DFT results

Q: What does DFT (LDA) give for the (101̄0) facet of wurtzite CdSe [P6₃mc] (14.8 Å film)?
A: The electron affinity χ is 4.9 eV.
Measurements on CdSe (hexagonal, P63mc) find an electron affinity of 4.95 eV.

Task: estimate the PBE+D3(BJ) result for a sheet of PtZrSe₄ [P2/m] (2 layers) (remark: doubtful: the cells may differ in a second way, such as a distortion that only some of them made, so their differences needn't come from the stated change).
Answer: electron affinity χ 4.8 eV

Q: What does PBE+D3 give for the (11-20) surface of BaGeF6 [R-3m] (3.7 Å film)?
A: The electron affinity χ is 3.0 eV.

Task: estimate the DFT-PBE result for the (112̄0) facet of AlScO₃ [R3c] (7.7 Å film).
Answer: electron affinity χ 2.9 eV

Q: What does DFT-PBEsol give for the (112̄0) facet of Pb₂SSe [P3m1] (5.0 Å film)?
A: The electron affinity χ is 2.8 eV.

Q: What does hybrid DFT (HSE06) give for the (11-20) surface of HgZnTe2 [R3m] (8.8 Å film)?
A: The electron affinity χ is 3.6 eV.

Task: estimate the PBE0@PBE result for a sheet of 3R-MoS2 [R3m] (2 layers) (remark: doubtful).
Answer: electron affinity χ 3.5 eV
As measured, MoS2 (P63/mmc) has an electron affinity of 4 eV.

Task: estimate the PBE+D3 result for the (100) surface of SnSiO4 [P-421m] (9.1 Å film).
Answer: electron affinity χ 5.7 eV

Task: estimate the DFT-PBEsol result for the (100) surface of rutile GeO2 [P42/mnm] (6.6 Å film).
Answer: electron affinity χ 6.1 eV

Task: estimate the PBE+D3 result for the (101̄0) facet of Zn₅MgO₆ [P31m] (4.9 Å film).
Answer: electron affinity χ 4.3 eV

Task: estimate the DFT (LDA) result for a sheet of rhombohedral BiI3 [R-3] (1 layer).
Answer: electron affinity χ 4.3 eV

Q: What does HSE06@PBE give for a (110) film of InP (about 12 Å thick)?
A: The electron affinity χ is 3.8 eV.

Q: What does DFT-PBE give for the (010) facet of MgGeP₂ [Pna2₁] (8.2 Å film)?
A: The electron affinity χ is 4.1 eV.